DFT results

compound & space group & case & method & remark & result \\
\hline
BF_ads → B_ads + F_ads on the (111) surface of rhodium & - & - & RPBE//rev-vdW-DF2 & not checked against measurements & reaction energy (each species adsorbed separately) 2.21 eV \\
hexagonal intermetallic Li$_{2}$Pd & P6/mmm & cell and coordinates from the r²SCAN meta-GGA & r²SCAN with spin–orbit coupling + Boltzmann transport with a constant mean free path & not checked against measurements; the lattice has imaginary phonons at 295 K in one or more functionals & transverse orbital magnetoresistance Δρ/ρ (averaged over three axes, with field times mean free path at 100 T nm) 0.33 %; transverse orbital magnetoresistance Δρ/ρ (averaged over three axes, with field times mean free path at 1000 T nm) 17 %; longitudinal orbital magnetoresistance Δρ/ρ (averaged over three axes, with field times mean free path at 100 T nm) 0.14 %; longitudinal orbital magnetoresistance Δρ/ρ (averaged over three axes, with field times mean free path at 1000 T nm) 6.8 % \\
C at the coincidence interface of Cu(111) with Ta-terminated rock-salt TaN(111) & - & one solute atom per 0.72 nm², matched at 13:9 surface cells, rotated by 13.9°, TaN strained by -2.3% and -2.3% & RPBE & not checked against measurements; an idealized interface, with no sites tried inside the TaN; the partner has distorted & segregation energy from an interstitial site in bulk Cu (negative if bound) (most stable site) -2.05 eV \\
aqueous-phase reaction of HF with the cyclic silicon nitride cluster SiF$_{2}$NH(SiH$_{2}$NH)$_{2}$ that breaks the Si–N bond of SiF$_{2}$-NH & - & 3 added explicit waters, c(etchant) = 1 mol/L, along the associative path & ωB97M-V/SMD//B3LYP-D4 & this method missed its lab check & electronic energy of the reactant complex relative to the separated reactants -24.2 kJ/mol; electronic energy of the first transition state relative to the separated reactants (Si-F forms and H transfer) -10.2 kJ/mol; electronic energy of the first intermediate relative to the separated reactants (adduct) -61.9 kJ/mol; electronic energy of the second transition state relative to the separated reactants (2 H transfers) -29.8 kJ/mol; electronic energy of the second intermediate relative to the separated reactants (adduct) -82.2 kJ/mol; electronic energy of the third transition state relative to the separated reactants (Si-O forms) -64.9 kJ/mol \\
diamond (carbon) & - & substitutional W & DFT (r2SCAN) & - & Bader charge of the W atom (defect charge +2) 1.89 e; Bader charge of the W atom (defect charge +1) 1.73 e; Bader charge of the W atom (defect charge 0) 1.46 e; Bader charge of the W atom (defect charge -1) 1.20 e \\
diamond cubic Si & Fd-3m & Pt on Si's site next to interstitial H, charge 0, spin 1/2, about Cs symmetry, nucleus: Si with 4 Si at 2.35 to 2.36 Å, 5.94 Å from the atom with the most spin, mean of 2 alike & DD-PBE0 on HSE06 geometries & the isotropic part lacks core polarization & isotropic ²⁹Si hyperfine coupling a -19.9 MHz; axial ²⁹Si hyperfine coupling b (A∥ = a + 2b) -4.35 MHz \\
tetragonal intermetallic Os$_{2}$Al$_{3}$ & I4/mmm & osmium atoms randomly occupying aluminum lattice sites, Mott two-current model, 6.0 in every 100 lattice sites, equivalent to 10% of Al sites, spins initialized ferromagnetically, lattice vibrations neglected, direction-averaged & r²SCAN + Kubo-Greenwood on PBEsol geometries & not checked against measurements; over 15% unsure, as the sampled cells differ; spin mixing could raise it; some moments ended antiparallel, which may not be the lowest order; this functional tends to overestimate metals' moments & residual resistivity 232 μΩ cm; residual resistivity per defect concentration 39 μΩ cm per % of sites \\
InGaZnO$_{4}$ (amorphous) & - & O atom (neighbours Ga at 1.93 Å (which has 4 O), Zn at 1.94 Å (4 O), Ga at 2.16 Å (4 O), In at 2.17 Å (5 O); 2.1 Å from the defect) at an O vacancy (charge +1; the missing O was bonded to 1 Ga and 2 Zn; nearest metals Zn at 1.8 Å, Ga at 1.8 Å, Zn at 2.3 Å, Zn at 2.6 Å and Zn at 3.2 Å) & LAK on r²SCAN geometries & not checked against measurements; a learned potential made the glass; it may ionize in a larger cell; this form is never the stable one in HSE06 & isotropic ¹⁷O hyperfine coupling -64.3 MHz; principal ¹⁷O hyperfine value (smallest in size) -55.0 MHz; principal ¹⁷O hyperfine value (middle in size) -55.2 MHz; principal ¹⁷O hyperfine value (largest in size) -82.7 MHz \\